PBEsol predicts that AgCo2NiF8 (Cmmm) (remark: not the ground state) has a magnetic moment per atom of 0.75 μB per atom.
r2SCAN predicts that a neutral V_Mg center (10-fold site) in Mg₄Au₂In (No. 166) (28-atom cell) has a DOS near EF (about ±0.4 eV) of 0.318 states/eV per atom.